Calculated properties

Q: What does optB88-vdW//rev-vdW-DF2 give for C2H5* → CH3CH* + H* on the Si-terminated NiSi2(111) surface (remark: not checked against measurements)?
A: The reaction energy at infinite separation of the adsorbed species is 1.03 eV.

Q: What does r2SCAN+rVV10//rev-vdW-DF2 give for the reaction AlH2(dmap)* → AlH(dmap)* + H* on Cu(111) (dmap: 1-dimethylamino-2-propoxide) (remark: this method puts whole depositions too far uphill)?
A: The reaction energy at infinite separation of the adsorbed species is -0.27 eV.

Q: What does r2SCAN+rVV10//rev-vdW-DF2 give for the dissociation of adsorbed OSiO into adsorbed SiO and O on Ir(211) (remark: not checked against measurements)?
A: The reaction energy at infinite separation of the adsorbed species is -0.11 eV.

Task: estimate the RPBE//rev-vdW-DF2 result for the reaction Rh(Cp)* + O* → Rh(cyclo[CCHCHCHCH])* + OH* on Rh(211) (remark: this method puts whole depositions too far uphill).
Answer: reaction energy at infinite separation of the adsorbed species 0.22 eV

Q: What does r2SCAN+rVV10 give for the etch step CCl4(g) → CCl (on 3 W) + 3 Cl (each on 3 W) (CCl4 breaking its C-Cl bond) on W(110) at zero adsorbate coverage (1.13 nm² surface cell) (remark: not checked against measurements)?
A: The product energy with respect to the separated reactants is -9.36 eV.

Q: What does rev-vdW-DF2 give for the reaction CH3CH* → CH2CH* + H* on Al-terminated Al3Ti(110) (remark: not checked against measurements)?
A: The reaction energy at infinite separation of the adsorbed species is 0.41 eV.

Q: What does r2SCAN+rVV10 give for the reaction O-H* + PH2(tBu) → O-PH(tBu)* + H2 (PH2(tBu) = (tert-butyl)phosphine) on amorphous Si2N2O (1.7 NH2/nm², 3.4 OH/nm², 3.4 NH/nm²) (1.18 nm² supercell) (remark: not checked against measurements; its edge-sharing tetrahedra may be unusually reactive; one patch of a glass that a learned potential made; the gaseous product is hardly bound there; the slab has a lower form)?
A: The adsorbed-product state energy with respect to the isolated reactants is -0.08 eV.

Task: estimate the HSE06-D3(BJ)//r2SCAN+rVV10 result for the reaction O-H* + SiMe3(NMe2) → O-SiMe3* + HNMe2 (SiMe3(NMe2) = (dimethylamino)trimethylsilane) on OH- and NH-terminated β-Si3N4(0001) (6.0 OH/nm², 6.0 NH/nm²) (1.50 nm² supercell) (remark: not checked against measurements; the slab has a lower form).
Answer: adsorbed-product state energy with respect to the isolated reactants -1.60 eV, ΔE, separated reactants → separated products -1.11 eV and byproduct desorption energy, E_des 0.49 eV

Task: estimate the r2SCAN+rVV10//rev-vdW-DF2 result for the reaction TaNI* + H* → TaN* + HI* on N-terminated ε-TaN(10-11) (remark: this method puts whole depositions too far uphill).
Answer: reaction energy at infinite separation of the adsorbed species 2.66 eV

Q: What does rev-vdW-DF2 give for the Ir(CH2CHCH2)3* + H* → Ir(CH2CHCH2)2* + CH3CHCH2* step on the (110) surface of IrAl with mixed Al/Ir termination (remark: this method puts whole depositions too far uphill; a bond is so stretched that an adsorbate may be little more than its pieces)?
A: The reaction energy at infinite separation of the adsorbed species is -2.51 eV.

Q: What does r2SCAN+rVV10 give for the reaction Hf(NO3)4 → HfN4O12* (with its ring open) at a full inhibitor layer of butanethiol (bound by BuSH → C4H9S* + ½ H2; 5.7 per nm²) on bare Ru(0001) (1.57 nm² cell) (remark: not checked against measurements; a product has no bond to the surface, and might desorb; the inhibitors move aside, over an unknown barrier)?
A: The adsorbed-product state energy with respect to the isolated reactants is -0.93 eV.

Q: What does rev-vdW-DF2 give for MoOI4(ads) → MoI4(ads) + O(ads) on tetragonal MoSi2(110) (Mo/Si termination) (remark: this method puts whole depositions too far uphill)?
A: The reaction energy at infinite separation of the adsorbed species is -0.54 eV.

Q: What does r2SCAN on r2SCAN+rVV10 geometries give for the reaction Zr-O + H2 → Zr-H + H-O of one molecule with one Zr-O bond in ZrO2 in the amorphous state (arithmetic mean across 3 typical bonds) (remark: the same calculation in r2SCAN+rVV10 missed its lab check on reaction energies; a learned potential made the glass; the search is unsure in glasses with a metal; at some sites the attacked bond doesn't fully break)?
A: The energy of reaction from the separated gas molecule and glass, negative when energetically favored is 1.59 eV.

Q: What does optB88-vdW//rev-vdW-DF2 give for the surface reaction CHOH* → COH* + H* on the Al-terminated γ-TiAl(110) surface (remark: not checked against measurements)?
A: The reaction energy at infinite separation of the adsorbed species is -0.59 eV.

Task: estimate the rev-vdW-DF2 result for the dissociation of adsorbed MoOI into adsorbed MoO and I on Mo(111) (remark: this method puts whole depositions too far uphill).
Answer: reaction energy at infinite separation of the adsorbed species -0.05 eV

Q: What does rev-vdW-DF2 give for the reaction Al(N(CH3)2)3* → Al(N(CH3)2)2* + N(CH3)2* on Al-terminated RuAl(100) (remark: this method puts whole depositions too far uphill)?
A: The reaction energy at infinite separation of the adsorbed species is 0.30 eV.